HSE06 gives the Ca–La complex (Ca_{Hf}–La_{Hf}) in monoclinic HfO2 in #14 (remark: the host may rearrange around Ca_Hf–La_Hf(-1)) a metastable (−/2−) charge transition level above the VBM of 2.07 eV and a metastable (−/2−) charge transition level below the CBM of 3.62 eV.